DFT results

- GaAs, gallium-site antimony (SbGa): r2SCAN distance from the Sb atom to its nearest neighbour, As (charge 0) 2.64 Å, displacement of the Sb atom from the lattice site (charge 0) 0.75 Å